DFT (PBEsol) run on Ta4N5 in I4/m, #87, (100) plane strained biaxially by -3% finished: density of states within about 0.2 eV of the Fermi energy = 0.174 states/eV per atom, E_strained − E_unstrained = 51.32 meV/atom, mean in-plane stress σ∥ (positive = tensile) = -25.73 GPa